Simulation summary

hexagonal CdHgLa [No. 187] / r²SCAN / E_form: -0.51 eV per atom
monoclinic Sn17In2 [No. 5] / r²SCAN / atomic volume: 36.7 A^3/atom
rhombohedral SrLi8Si [No. 166] / r²SCAN / atomic volume: 21.7 A^3/atom
LaAlSn [P3m1] / r²SCAN / E_form: -0.69 eV per atom
NaPdTe [F-43m] / r²SCAN / Allen–Dynes logarithmic average frequency: 9.4 meV / London magnetic penetration depth of the defect-free crystal from r2SCAN: 51 nm / clean-limit coherence length (r2SCAN): 440 nm / spread of SC gap Δ(k) over the FS, r2SCAN: 21 % / twice the first moment of the Eliashberg function α²F(ω) in r2SCAN: 64 meV²
orthorhombic AlReSi [No. 44] / r²SCAN+rVV10 / D_calc: 9.98 g/cm^3 / formation energy ΔE_cp relative to the most competing phases: 26 meV per atom / cohesive energy of the solid: 6.02 eV per atom
orthorhombic AlNaSeS [No. 33] / r²SCAN+rVV10 / D_calc: 2.75 g/cm^3 / formation energy ΔE_cp relative to the most competing phases: 8 meV per atom / cohesive energy of the solid: 3.97 eV per atom
tetragonal YTeSe [No. 129] / r²SCAN / D_calc: 6.19 g/cm^3 / formation energy ΔE_cp relative to the most competing phases: 155 meV per atom / cohesive energy of the solid: 4.51 eV per atom / N(E_F): 0.17 per eV per atom
cubic WSi [No. 198] / GGA-PBEsol / D_calc: 12.36 g/cm^3 / N(E_F): 0.56 per eV per atom
B2 OsTi [No. 221] / PET-MAD, in a cluster expansion on structures that the potential relaxed and DFT didn't / antisite fraction at 1000 K from an MLIP-based cluster expansion: 0.0 % / ordering energy from an MLIP-based cluster expansion: 493 meV per atom
cubic Al3Ir4Mg [No. 229] / r²SCAN / line resistivity at 8 nm linewidth and 300 K (square cross-section, r2SCAN): 15.4 μΩ-cm
orthorhombic Ti2La2O7 [No. 36] / r²SCAN / net magnetic moment μ: 0.00 Bohr magnetons per atom
cubic CoTaGe [No. 216] / r²SCAN / E_form: -0.47 eV per atom
alpha-AlCaF5 [No. 15] / HSE06 / calculated bandgap energy: 9.63 eV
NaLi2CoF6 [P1] / r²SCAN+U / E_form: -2.73 eV per atom
orthorhombic FeUB2 [No. 62] / r²SCAN / E_form: -0.30 eV per atom
orthorhombic Al2PdMo2B2 [No. 65] / GGA-PBEsol / atomic volume: 11.8 A^3/atom
trigonal CdMg2As2 [No. 164] / HSE06 / net magnetic moment μ: 0.00 Bohr magnetons per atom
tetragonal ReLaSi [No. 129] / r²SCAN / atomic volume: 22.2 A^3/atom
rhombohedral MoCdMg2O6 [No. 146] / BEEF-vdW / atomic volume: 11.6 A^3/atom
anti-Ruddlesden-Popper Ca4P2O / r²SCAN+rVV10 / atomic volume: 21.4 A^3/atom
Mg3Ti2B10 [P6/mmm] / linear response in r²SCAN / electron-phonon coupling constant λ (r2SCAN): 0.43
orthorhombic SrRbAs [No. 62] / r²SCAN+rVV10 / D_calc: 3.91 g/cm^3 / formation energy ΔE_cp relative to the most competing phases: -59 meV per atom / cohesive energy of the solid: 2.94 eV per atom
rhombohedral LaKTe2 [No. 166] / r²SCAN+rVV10 / D_calc: 4.69 g/cm^3 / formation energy ΔE_cp relative to the most competing phases: -90 meV per atom / cohesive energy of the solid: 4.28 eV per atom
Re2B3 [P63/mmc] / time-dependent LDA / main EELS peak energy (TDDFT): 28.0 eV
monoclinic YAs2O4Cl [No. 13] / r²SCAN+D4 / static ε_r: 21.3
orthorhombic FeWP [No. 62], no spin / r²SCAN / D_calc: 12.61 g/cm^3 / cohesive energy of the solid: 5.62 eV per atom / N(E_F): 0.604 per eV per atom
rhombohedral K2MgSe2O6 [No. 166] / HSE06 / static ε_r: 9.0
orthorhombic SnBa2 [No. 62] / HSE06 / calculated minimum direct band gap: 0.38 eV / D_calc: 4.90 g/cm^3 / formation energy ΔE_cp relative to the most competing phases: -71 meV per atom
rhombohedral NbInHg2F6 [No. 146] / r²SCAN / calculated bandgap energy: 0.06 eV
wolframite-type InVO4 [P2/c] / r²SCAN / m*_DOS,e: 3.91 mₑ / electron effective mass in the lightest direction: 1.66 mₑ / effective electron mass m_n* in the direction of largest mass: 8.03 mₑ / energy of the next band above the CBM at the same k-point, relative to the CBM: 0.71 eV / m*_DOS,h: 2.13 mₑ / smallest principal effective mass of holes: 0.79 mₑ
SrGaH5 [P4/nmm] / HSE06 / calculated minimum direct band gap: 1.80 eV